With r2SCAN, we obtain for Sr3Mn2O7 (I4/mmm) a net magnetic moment μ of 0.0 μB/atom.

With r2SCAN, we obtain for AgCuI2 (I-42d) a shear modulus of 9 GPa and an elastic modulus (E) of 25 GPa.